1. Ti2MoAl (#123), (110)-oriented surface, thickness t = 11.4 Å: r2SCAN+SOC surface energy per unit area 2.26 J m-2
2. SrLa4 (#139), (110)-oriented surface, thickness t = 7.8 Å: PET-OMat-S (machine-learned potential) surface energy per unit area 0.49 J m-2
3. MgScGa (F-43m), (110) surface, 9.0 Å film: GGA-PBEsol surface energy per unit area 1.14 J m-2
4. PdZn5 (#189), (10-10)-oriented surface, thickness t = 12.2 Å: PET-OMAD-S (machine-learned potential) surface energy per unit area 1.19 J m-2
5. CaMgIn (#62), (001)-oriented surface, thickness t = 8.7 Å: HSE (remark: doubtful: it includes the strain energy of another functional's geometry) surface energy per unit area 0.82 J m-2
6. Y3Ru2Au (P4/mmm), (110) surface, 4.8 Å film: HISS (remark: doubtful: it includes the strain energy of another functional's geometry) surface energy per unit area 1.43 J m-2
7. AgCu (#129), (100)-oriented surface, thickness t = 5.7 Å: HSE (remark: doubtful: it includes the strain energy of another functional's geometry) surface energy per unit area 1.10 J m-2
8. Ta4AlSi (I422), (100) surface, 12.4 Å film: HSE (remark: doubtful: it includes the strain energy of another functional's geometry) surface energy per unit area 3.18 J m-2
9. KCoCl3 (#194), (10-10)-oriented surface, thickness t = 11.8 Å: HSE (remark: doubtful: the reference from which the result counts may be unsound) surface energy per unit area 0.03 J m-2
10. NaCdAs (#62), (001)-oriented surface, thickness t = 4.0 Å: PET-MAD-S 1.6 (machine-learned potential) surface energy per unit area 0.45 J m-2
11. Li5CuO4 (#12), (100)-oriented surface, thickness t = 8.9 Å: GGA-PBEsol surface energy per unit area 1.49 J m-2
12. D019 WIr3, (10-10)-oriented surface, thickness t = 19.0 Å: BLYP (remark: doubtful: it includes the strain energy of another functional's geometry) surface energy per unit area 2.15 J m-2
13. rutile-type WO2, (101)-oriented surface, thickness t = 4.7 Å: HSE (remark: doubtful: it includes the strain energy of another functional's geometry) surface energy per unit area 1.11 J m-2
14. MgZn4Se4Te (#44), (010)-oriented surface, thickness t = 8.2 Å: r²SCAN surface energy per unit area 0.40 J m-2
15. Cu2ZnSiS3Te (#8), (010)-oriented surface, thickness t = 3.8 Å: GGA-PBEsol surface energy per unit area 0.49 J m-2
16. Ba2H3I (#164), (11-20)-oriented surface, thickness t = 6.7 Å: PET-OMAD-S (machine-learned potential) surface energy per unit area 0.38 J m-2
17. NiCuSb2 (#164), (11-20)-oriented surface, thickness t = 4.0 Å: r²SCAN surface energy per unit area 0.74 J m-2
18. Cu3Au-type TiPt3, (311)-oriented surface, thickness t = 5.9 Å: GGA-PBEsol surface energy per unit area 2.51 J m-2
19. MgCu2SiS2Se2 (Fmm2), (110) surface, 8.3 Å film: HSE surface energy per unit area 0.70 J m-2
20. Nb4VRu (#123), (110)-oriented surface, thickness t = 11.2 Å: PET-OMat-S (machine-learned potential) surface energy per unit area 2.17 J m-2
21. Y3Ag3Si2Ge (#189), (10-10)-oriented surface, thickness t = 6.0 Å: HSE (remark: doubtful: it includes the strain energy of another functional's geometry) surface energy per unit area 1.55 J m-2
22. Y6N5F (#12), (010)-oriented surface, thickness t = 10.3 Å: SevenNet-0 (machine-learned potential) surface energy per unit area 1.87 J m-2
23. Ag2Cr2SiS6 (#12), (010)-oriented surface, thickness t = 10.2 Å: r²SCAN (remark: not the ground state) surface energy per unit area 0.74 J m-2
24. TiRu6Al5 (#65), (010)-oriented surface, thickness t = 19.0 Å: optPBE-vdW (remark: doubtful: it includes the strain energy of another functional's geometry) surface energy per unit area 2.28 J m-2